Computed values

| Formula | Space group | Case | measured | Functional | Remark | Result |
|---|---|---|---|---|---|---|
| Ag6 Au1 Sn2 | C2/c, no. 15 | - | - | DFT (r2SCAN) | - | total DOS at the Fermi energy calculated with SOC 0.28 per eV per atom |
| 4H-silicon carbide | P6₃mc, no. 186 | complex of Cl at the C position and a native C interstitial | - | hybrid DFT (HSE06) | Cl_C–C_i(+1) has rearranged away from the named sites | net spin magnetic moment m_s at defect charge +1 0 μ_B |
| CaMg2As2 | P-3m1 | neutral Mg vacancy, Mg-rich | - | DFT (r2SCAN) | - | defect formation energy 3.35 eV |
| Cr4 Si5 Zr2 | Ibam, no. 72 | (110) surface plane, Si termination above Si and, on the other side, Si termination above Si and 3 Cr | - | DFT (r2SCAN) | - | average surface energy of the two slab faces 1.82 J/m^2; azimuthally averaged mean surface stress (tensile > 0) 1.1 N/m |
| As1 F7 Sr1 | P1̄, no. 2 | (010) surface plane, F termination above F | - | DFT (r2SCAN) | - | half the trace of the surface stress tensor (tensile positive) 0.7 N/m |
| Ti₀.₇₅Hf₀.₂₅CuSn | P6₃mc, no. 186 | randomly mixed alloy | - | DFT (r2SCAN) | - | average volume per atom 17.3 Å^3/atom |
| lutetium pyrogermanate (Lu₂Ge₂O₇) | P1̄, no. 2 | native Ge interstitial | - | r2SCAN with HSE06 band edges | - | trap level E_t − E_v (+2/+4) 2.42 eV; trap depth E_c − E_t (+2/+4) 2.88 eV; trap level E_t − E_v (0/+2) 3.39 eV; trap depth E_c − E_t (0/+2) 1.92 eV; trap level E_t − E_v (-2/0) 4.34 eV; trap depth E_c − E_t (-2/0) 0.97 eV |
| AgAl₀.₈₇₅Ga₀.₁₂₅Se₂ | I4̄2d, no. 122 | randomly mixed alloy | - | hybrid DFT (HSE06) | - | theoretical E_gap with SO coupling 2.13 eV; theoretical bandgap bowing coefficient b 0.32 eV |
| Ag2 Ba1 Te2 | Pnma, no. 62 | (001) surface plane, Te termination above Ag | - | r2SCAN+rVV10 | - | filled surface-state position with respect to the VB maximum 0.52 eV; half the trace of the surface stress tensor (tensile positive) -0.1 N/m |
| lithium aluminum nitride (Li₃AlN₂) | Ia3̄, no. 206 | Al on the Li site, growth conditions giving the lowest defect formation energy | - | r2SCAN with HSE06 band edges | further charges may be stable | formation energy at the VBM for charge state +2 -3.54 eV |
| lacunar spinel GaMo₄Se₈ | - | neutral vacancy on the Mo sublattice, Mo-rich chemical potentials | - | DFT (r2SCAN) | - | defect formation energy without geometry optimisation 2.64 eV; change in total magnetic moment 0.0 μ_B |
| La3GaOS5 | Pnma | (100) surface, ending in S over Ga, from the bulk band edges | - | DFT (r2SCAN) | - | IP 6.18 eV |
| Cu1 Fe1 O3 S1 Sr2 | P4/nmm, no. 129 | (001) surface plane, a half layer of Cu termination above S, from the bulk band edges | - | DFT (r2SCAN) | - | IP 5.03 eV |
| baddeleyite-type hafnia | - | complex of Al at the Hf position and Mg at the Hf position | - | hybrid DFT (HSE06) | - | metastable trap level E_t − E_v (-3/-2) 1.72 eV; metastable trap depth E_c − E_t (-3/-2) 3.97 eV |
| inverse spinel zinc orthostannate | Imma, no. 74 | (110) surface plane, a half layer of Zn termination above ZnSnO₄, from the bulk band edges | Zn2SnO4 (Fd-3m): ionisation energy = 7.94 eV | DFT (r2SCAN) | - | IP 6.12 eV |
| La1 Sb3 Te6 | P2₁/m, no. 11 | native Sb interstitial | - | r2SCAN+rVV10 with HSE06 band edges | further charges may be stable | trap level E_t − E_v (+1/+3) 0.32 eV; trap depth E_c − E_t (+1/+3) 0.51 eV |
| Cd2Sn2As3P | C2 | (001) surface, ending in half a plane of As over Cd | - | r2SCAN+rVV10 | - | surface energy σ 0.73 J/m^2 |
| N7 P3 Sr3 | P2/c, no. 13 | neutral vacancy on the N sublattice, 4g (0.33, 0.01, 0.1), nitrogen-rich growth | - | DFT (r2SCAN) | - | defect formation energy without geometry optimisation 4.02 eV; change in total magnetic moment 1 μ_B |
| Cr1 Si1 Ta1 | P6̄2m, no. 189 | (101̄0) surface plane, Ta termination above Si | - | DFT (r2SCAN) | - | workfunction 4.45 eV |
| Dy1 Ga3 Ni2 | P6/mmm, no. 191 | dilute Cu impurity | - | DFT (r2SCAN) | it replaces Ga; with a chemical potential of -0.51 eV for the replaced atom | enthalpy of solution from the pure element -0.18 eV |
| Ba1 O7 Pr2 Sc2 | P4₂/mnm, no. 136 | H in an interstitial position, growth conditions giving the lowest defect formation energy | - | r2SCAN with HSE06 band edges | further charges may be stable | formation energy with the Fermi level at midgap 0.73 eV |
| Ag2 F5 | P1̄, no. 2 | (001) surface plane, F termination above F and F, from the bulk band edges | - | DFT (r2SCAN) | - | E_vac − E_CBM 8.64 eV |
| beta′-arsenic tritelluride | - | (001) surface plane, 8 Te termination above As | - | r2SCAN+rVV10 | - | outward displacement of the outermost Te atoms relative to the slab centre 0.02 angstrom |
| andalusite (Al₂SiO₅) | - | native Si interstitial | - | r2SCAN with HSE06 band edges | - | trap level E_t − E_v (-1/0) 5.19 eV; trap depth E_c − E_t (-1/0) 1.64 eV; trap level E_t − E_v (-2/-1) 5.70 eV; trap depth E_c − E_t (-2/-1) 1.12 eV; trap level E_t − E_v (-3/-2) 6.74 eV; trap depth E_c − E_t (-3/-2) 0.09 eV |
| Bi3 In5 S12 | C2/m, no. 12 | N at the S position, crystallographic site 4i, (x, y, z) = (0.19, 0, 0.35) | - | r2SCAN with HSE06 band edges | further charges may be stable | no. of unpaired e⁻ (charge +3) 0.00; no. of unpaired e⁻ (charge +2) 1; no. of unpaired e⁻ (charge -1) 0.00 |
| H-lanthanum borate | - | native O interstitial | - | r2SCAN with HSE06 band edges | further charges may be stable | trap level E_t − E_v (0/+1) 0.59 eV; trap depth E_c − E_t (0/+1) 5.66 eV; trap level E_t − E_v (-2/0) 1.85 eV; trap depth E_c − E_t (-2/0) 4.40 eV |
| MgZnS2 | Pmc21 | Zn vacancy | - | r2SCAN with HSE06 band edges | further charges may be stable | no. of unpaired e⁻ (charge +3) 1; no. of unpaired e⁻ (charge +2) 0.00; no. of unpaired e⁻ (charge 0) 0.00; no. of unpaired e⁻ (charge -1) 1; no. of unpaired e⁻ (charge -2) 0.00 |
| Ca2 Hf7 O16 | R3̄, no. 148 | (0001) surface plane, 3 O termination above 3 Hf, from the bulk band edges | - | hybrid DFT (HSE06) | - | E_vac − E_CBM 1.28 eV |
| O7 Sr3 Ti1 V1 | I4mm, no. 107 | neutral vacancy on the Sr sublattice, under Sr-rich growth conditions, 2a site at x = 0, y = 0, z = 0.36 | - | r2SCAN+U | - | change in total magnetic moment 0.0 μ_B |
| wolframite-type gallium tantalate | - | W at the Ta position | - | hybrid DFT (HSE06) | - | trap level E_t − E_v (0/+1) 3.74 eV; trap depth E_c − E_t (0/+1) 1.44 eV; trap level E_t − E_v (-1/0) 4.25 eV; trap depth E_c − E_t (-1/0) 0.94 eV; trap level E_t − E_v (-2/-1) 4.68 eV; trap depth E_c − E_t (-2/-1) 0.50 eV |
| Ga2VO4 | Imma | (011) surface, ending in Ga over O | - | DFT (r2SCAN) | - | workfunction 3.63 eV |
| ZnC₆H₂O₄N₂·2H₂O | P1̄, no. 2 | S at the O position, crystallographic site 2i, (x, y, z) = (0.34, 0.63, 0.32) | - | r2SCAN+rVV10 with HSE06 band edges | - | trap level E_t − E_v (0/+1) 1.14 eV; trap depth E_c − E_t (0/+1) 2.47 eV |